| Formula | Symmetry | System | Theory | Remark | Hf-177 isotropic HFCC [MHz] | Axial part (A∥ − A_iso)/2 of the ¹⁷⁷Hf hyperfine tensor [MHz] |
|---|---|---|---|---|---|---|
| monoclinic HfO2 | P21/c | W on Hf's site next to a vacancy of O, charge -2, spin 1, on the O site with 3 Hf at a mean 2.08 Å, about C1 symmetry, nucleus: Hf with 6 O at 2.07 to 2.40 Å and 1 W at 2.77 Å, 2.77 Å from the atom with the most spin | r2SCAN on HSE06 geometries | hardly checked against measurements for such a metal; the ground state is unsure; the isotropic part lacks core polarization | -8.76 | 2.19 |